- kesterite-type Cu$_2$ZnSnS$_4$, +3% uniaxial strain along [001]: WC computed E$_g$^dir 0.188 eV
- YNiP$_2$ (I$\bar{4}$m2): DFT (PBEsol) E$_{form}$ -1.1 eV/atom
- NaLa$_2$InTe$_4$ (P2/m): r2SCAN meta-GGA (remark: doubtful) electron effective mass 0.59 mₑ
- famatinite Cu$_3$SbS$_4$ (I$\bar{4}$2m), +2.4% biaxial strain in the (100) plane: r2SCAN meta-GGA average DOS within approximately ±0.2 eV of the Fermi level 0.166 states/eV per atom, ΔE vs. the undeformed cell 5.586 meV/atom, average in-plane stress (tensile positive) 1.905 GPa
- NH$_4$I (Imm2), on the lattice of NH4At: r2SCAN meta-GGA (remark: without LO-TO splitting) highest Γ-point phonon frequency 3433 cm-1
- ordered Mo$_{0.75}$W$_{0.25}$O$_3$ (Cm), at 2 GPa: r2SCAN meta-GGA (remark: without LO-TO splitting) highest Γ-point phonon frequency 1040 cm-1
- ordered Mg$_{0.6}$Hg$_{0.4}$Se (I$\bar{4}$m2): vdW-DF-cx E$_{form}$ -0.8 eV/atom
- LiO (C2/m), -3.6% uniaxial strain along [010]: PET-OMat-S+D3(BJ) (machine-learned potential) average lattice thermal conductivity at 300 K 14.93 W/mK, mean phonon thermal conductivity κ$_{ph}$ at 300 K, excluding phonon-isotope scattering 15.06 W/mK
- MgYAu$_2$Cd$_2$ (P$\bar{3}$m1): HSE12s (remark: without LO-TO splitting) highest Γ-point phonon frequency 226 cm-1
- SeAsPO6F2 (P3): LAK (remark: doubtful: it includes the strain energy of another functional's geometry) E$_{form}$ -1.6 eV/atom
- NaRhF6 (sodium rhodium fluoride) (R-3): LDA+U computed VBM–CBM gap 0.0 eV
- rosiaite-type CaSb$_2$O$_6$, -3% biaxial strain in the (0001) plane: rev-vdW-DF2 ΔE vs. the undeformed cell 24.18 meV/atom, average in-plane stress (tensile positive) -9.557 GPa